Simulation summary

According to TASK, SrGeN₂ (space group #122) has an electron effective mass m* of 0.37 m_e. At the r2SCAN+D3(BJ)-ATM level, Sn substituting for Nb in Ba2AlNbO6 (space group Fm-3m) (1 in 4) shows a theoretical widest band gap in the vicinity of the Fermi level of 3.425 eV and a theoretical energy separation between the highest filled and lowest empty states of 0.000 eV.